Q: What does r2SCAN give for CaRh$_{2}$Al in P4/mmm, #123?
A: The absorption of a small sphere in water (400 to 700 nm) is 24 μm²/μm³ and the absorption of a small sphere in water (700 to 1350 nm) is 5.7 μm²/μm³.

Task: estimate the r2SCAN result for Sc5Bi3 in Pnma.
Answer: states at the Fermi level 0.73 per eV per atom

Q: What does r2SCAN give for Pt$_{2}$TiIn in Pmmn, #59?
A: The nearest neighbours (Pt–Ti) is 2.75 Å and the nearest neighbours (Pt–In) is 2.81 Å.

Task: estimate the r²SCAN+rVV10 result for Zn(NH$_{3}$)$_{2}$Cl$_{2}$ in Ima2, #46.
Answer: distance to the next valence band 0.15 eV

Task: estimate the r²SCAN+rVV10 result for Y$_{6}$Ge$_{2}$As$_{3}$Te in C2/m, #12.
Answer: interband ε2 (3 eV) 9.0 and interband ε2 (5 eV) 9.0

Task: estimate the r²SCAN shifted to the HSE06 gap result for Na$_{2}$HPO$_{4}$ in P2$_{1}$, #4.
Answer: onset of direct absorption at 1 per μm 7.53 eV, computed onset above band gap 0.77 eV, onset of direct absorption at 10 per μm 8.46 eV, direct absorption at 589 nm 0.00 per μm and efficiency of an ideal solar cell 0.5 μm thick by direct absorption 0.0 %

Q: What does r²SCAN+U give for MnGa$_{2}$O$_{4}$ in C2/m, #12?
A: The mean electron effective mass is 0.31 m_e.

Task: estimate the r2SCAN result for La$_{5}$Ga in C2/m, #12.
Answer: states at the Fermi level per eV per atom of its element (La 5d) 0.95, states at the Fermi level per eV per atom of its element (La 4f) 0.12, states at the Fermi level per eV per atom of its element (Ga 4s) 0.028 and states at the Fermi level per eV per atom of its element (Ga 4p) 0.41